Simulation summary

r2SCAN+U gives MnWO3F2 (Cmcm) a distance to the next valence band of its spin of 0.00 eV. DFT-r2SCAN gives Ca6CoN5 (P63/mcm) a distance to the next valence band of its spin of 0.00 eV. r2SCAN+U gives MgZnCoF6 (P-31c) a distance to the next valence band of its spin of 0.00 eV and a distance to the valence top of the other spin of 0.80 eV. r2SCAN+U predicts that CaLaFeTaO6 (Pc) has a distance to the next valence band of its spin of 0.00 eV. DFT-r2SCAN predicts that BaCoN3 (C2/m) has a distance to the next valence band of its spin of 0.00 eV. r2SCAN+rVV10 predicts that Rb5PtO2Se (P4/mmm) has a distance to the next valence band of its spin of 0.25 eV. r2SCAN+U predicts that Li2Fe3(P2O7)2 (P21/c) has a distance to the next valence band of its spin of 0.04 eV. r2SCAN+U+rVV10 gives FeIrBr6 (P-31c) a distance to the next valence band of its spin of 0.00 eV. r2SCAN+U gives CdNiF5 (C2/c) a distance to the next valence band of its spin of 0.00 eV. r2SCAN+rVV10 predicts that C10H11FeN4O3S (P-1) has a distance to the next valence band of its spin of 0.01 eV. DFT-r2SCAN predicts that Na4CuPoO6 (C2/c) has a distance to the next valence band of its spin of 0.00 eV. r2SCAN+rVV10 predicts that Rb3Sc2NpS6 (C2/m) has a distance to the next valence band of its spin of 0.12 eV.